{"formula": "Y2MnS4", "sg": "I41/amd, tetragonal", "xc": "PBEsol+DMFT", "largest lasting moment of a d shell in the paramagnet [μB]": 4.788, "largest instantaneous moment of a d shell [μB]": 4.810}